Computed values

Crystal & Space group & Theory & Incompressibility [GPa] \\
\hline
monoclinic K$_2$SrCd$_2$S$_4$ & C2/m & DFT-PBEsol & 26 \\
tetragonal Rh$_4$TiAl$_5$ & P4/mmm & DFT-PBEsol & 181 \\